First-principles data

According to mBEEF, a neutral H interstitial (H_{i}) in Tl2HgSiTe4 (space group I-42m, #121) (32-atom simulation cell, with respect to the elemental phases) (remark: doubtful: it includes the strain energy of another functional's geometry) has an E_form of 0.9 eV.

According to LDA, a neutral Ru-on-Al antisite (Ru_{Al}) (11-fold site) in TiRuAl5 (space group P4/mmm, #123) (28-atom simulation cell, with respect to the elemental phases) (remark: doubtful: it includes the strain energy of another functional's geometry) has an E_form of 0.8 eV.

At the PBEsol level, PbBrI (space group P-62m, #189) shows an elastic tensor component C33 of 47.15 GPa, an elastic tensor component C44 of 22.41 GPa and a Poisson's ratio (Hill) of 0.410.

At the r2SCAN level, the CoB (110) surface (space group I41/amd, #141) (film thickness 4.1 Å) shows a N(E) within ~0.2 eV of EF of 0.554 states/eV per atom.

According to AM05, Si replacing Ge (Si_{Ge}) in Nb2BGe (space group P63/mmc, #194) (1 out of 8) (remark: doubtful: it includes the strain energy of another functional's geometry) has a substitution energy of -0.1 eV.

At the MACE-MPA-0 (machine-learned potential) level, Ru replacing Rh (Ru_{Rh}) in EuRhAl4Si2 (space group P4/mmm, #123) (1 out of 4) shows a substitution energy of 0.9 eV.

At the r2SCAN level, a neutral I vacancy defect (Vac_{I}) in K2FeO6I (space group Fm-3m, #225) (40-atom simulation cell, with respect to the elemental phases) (remark: not the ground state; doubtful) shows an E_form of 7.9 eV.

According to r2SCAN, the ScPtPdIn (110) surface (space group F-43m, #216) (film thickness 4.6 Å) has a γ_surf of 1.2 J m-2.

At the PBEsol level, Rb2AgRhCl6 (space group P-3m1) shows an electron effective mass of 1.30 mₑ.

According to LDA, TiCo2Pt (space group P4/mmm, #123) has a N(E) within ~0.4 eV of EF of 1.076 states/eV per atom.

According to LDA, the LiTl2GaF6 (11-20) surface (space group P-3m1, #164) (film thickness 5.9 Å) has a VBM depth below vacuum of 7.4 eV.

In experiments on undoped CdGeP2 (I-42d), the band gap is 1.8 eV. At the HSE06 level, Si replacing Ge (Si_{Ge}) in chalcopyrite CdGeP2 (space group I-42d, #122) (1 out of 10) shows a calculated largest energy gap near the Fermi level of 1.772 eV and a calculated energy gap between occupied and unoccupied states of 1.772 eV.

According to N12, the RaWF6 (11-20) surface (space group R-3m, #166) (film thickness 3.8 Å) has a vacuum work function of 3.5 eV.

According to HSE06, Sb replacing Se (Sb_{Se}) in a sheet of Zr2VSe6 (1 out of 24) (remark: doubtful: it includes the strain energy of another functional's geometry) has a substitution energy of 0.9 eV.

According to optB88-vdW, S substituting for N (site 5 of 6) in Hf3Zr2TaN6 (space group P3m1) (1 in 24) (remark: doubtful: it includes the strain energy of another functional's geometry) has a substitution energy of 2.7 eV.

At the r2SCAN+SOC level, LiW15 (space group Cmmm, #65) (middle impurity pair) (remark: doubtful: it includes the strain energy of another functional's geometry) shows an energy of the pair relative to the two isolated defects of 0.309 eV.

At the r2SCAN level, a neutral Sr vacancy (next to 12 Pt and 4 Sr) in Sr3Pt8Zn (space group Cm) (36-atom cell) shows a N(E) within ~0.4 eV of EF of 0.483 states/eV per atom.

At the PBEsol level, the Mo6Ni7 (10-11) surface (space group R-3m, #166) (film thickness 12.1 Å) shows a vacuum work function of 4.5 eV.

According to PBEsol, Pt8Pd (space group I4/mmm, #139) has a lowest Γ-point phonon frequency excluding acoustic modes (imaginary reported as negative) of 104.7 cm^-1.

At the PBEsol+DMFT level, a neutral Fe vacancy defect (Vac_{Fe}) (next to 4 Al and 4 Fe) in MnFe2Al (space group F-43m, #216) (32-atom supercell) shows a largest persistent d-electron local moment in the paramagnet of 2.805 μB and a maximum equal-time d-shell moment of 3.170 μB.

According to LDA, the MgCd2Hg2Te5 (11-20) surface (space group R3m, #160) (film thickness 6.9 Å) has a VBM depth below vacuum of 5.3 eV.

According to HSE06, Ga2Al2AsSb3 (space group Pmm2) has a calculated largest energy gap near the Fermi level of 0.847 eV and a calculated energy gap between occupied and unoccupied states of 0.847 eV.

According to r2SCAN, the (101) surface of PtAl4Ge (space group P4/mmm) (10.3 Å film) has a N(E) within ~0.2 eV of EF of 0.156 states/eV per atom.

At the PET-OMat-S (machine-learned potential) level, Co2Al3 (space group I4/mmm) shows a volume of 12 Å³/atom.